harmonic transition-state theory on RPBE//rev-vdW-DF2 run on splitting of surface-bound CH₃CH₂I into surface-bound C₂H₅ and one iodine adatom on rhodium (111) precovered with methylcyclopentadienyl at an areal density of 1.9 nm⁻², periodic surface cell of 1.57 square nanometres (remark: any barrier to entering the layer is left out) finished: log10 of the reactive sticking coefficient at 300 °C, neglecting site blocking by the layer = -8.7
harmonic transition-state theory on RPBE//rev-vdW-DF2 run on reaction Ir(EtCp)(chd)* → Ir(cyclo[C(CHCH3)CHCHCHCH])(chd)* + H* on Ir(111) precovered with 5.6 NH per nm², 1.61 nm² cell, chd: 1,3-cyclohexadiene (remark: the barrier may be too high, as the path starts above the reactants' lowest state; counts from the reactant's rearranged layer; the top may be too high, as its layer is in a higher form than the reactant's; the search may have missed a lower arrangement of the layer; may be too fast, as any rise to the separated fragments isn't counted) finished: log10 of the reactive sticking coefficient at 300 °C, neglecting site blocking by the layer = -23.4
harmonic transition-state theory on rev-vdW-DF2 run on reaction Ru(EtCp)(dmpd)* → Ru(EtCp)* + dmpd* on Ru(0001) precovered with 7.5 CO per nm², 1.59 nm² cell, dmpd: 2,4-dimethylpentadienyl (remark: this method missed its lab check on clean surfaces' barriers; the barrier may be too high, as the path starts above the reactants' lowest state; any barrier to entering the layer is left out; DFT didn't follow the whole path; may be too fast, as any rise to the separated fragments isn't counted) finished: log10 of the reactive sticking coefficient at 300 °C, neglecting site blocking by the layer = -4.1
harmonic transition-state theory on RPBE//rev-vdW-DF2 run on MoF₆(ads) → MoF₅(ads) + F(ads) on Mo(321) at a CH₃ precoverage of 5.4 nm⁻², periodic surface cell of 1.11 square nanometres (remark: may be too fast, as any rise to the separated fragments isn't counted; further bonds break past the saddle) finished: log10 of the reactive sticking coefficient at 300 °C, neglecting site blocking by the layer = 0.0
harmonic transition-state theory on rev-vdW-DF2 run on Al(C₂H₅)₃(ads) → Al(C₂H₅)₂(ads) + C₂H₅(ads) on CoAl(110) (Al/Co termination, Al precoverage 14.3 nm⁻²), periodic surface cell of 0.91 square nanometres (remark: this method missed its lab check on clean surfaces' barriers; the saddle has no imaginary mode on a rigid slab; may be too fast, as any rise to the separated fragments isn't counted) finished: log10 of the reactive sticking coefficient at 300 °C = 0.0
harmonic transition-state theory on rev-vdW-DF2 run on reaction Al(CH3)3* → Al(CH3)2* + CH3* on Al/Ni-terminated NiAl(110) precovered with 3.0 (EtCp) per nm², periodic surface cell of 1.64 square nanometres (remark: this method missed its lab check on clean surfaces' barriers; the saddle has no imaginary mode on a rigid slab; the layer rearranges into a higher form than its reference, and a lower one may exist; any barrier to entering the layer is left out) finished: log10 of the reactive sticking coefficient at 300 °C, neglecting site blocking by the layer = -7.6